[CCSD(T)//ωB97X-D3(BJ)] the gas-phase reaction H2O + Si(NH2)4 → NH3 + Si(OH)(NH2)3, second reactant: a molecular model of an amino group; surface modeled: silicon nitride (remark: not checked against measurements): Δ‡H at 298 K (singlet PES, referenced to separated reactants) = 78.0 kJ mol⁻¹
[r²SCAN-D4//PBE0-D3(BJ)] gas-phase reaction Hf(NMe2)4 → HfH(NMe2)3 + MeN=CH2 (remark: not checked against measurements; the saddle lies below the separated products): single-step enthalpy barrier at 298 K = 170.4 kJ mol⁻¹
[ωB97M-V//ωB97X-D3(BJ)] abstraction reaction SiH3I + H → SiH3 + HI in the gas phase (remark: this method missed its lab check on activation energies): activation enthalpy at 298 K relative to the separated reactants on the doublet surface = 28.6 kJ mol⁻¹
[ωB97M-V//PBE0-D3(BJ)] the gas-phase reaction Al(dmap)(CH3)2 → Al(CH3N(CH3)CH2CH(CH2)O)(CH3) + CH4, dmap: 1-dimethylamino-2-propoxide (remark: this method missed its lab check on main-group barriers): single-step activation enthalpy at 298 K = 279.2 kJ mol⁻¹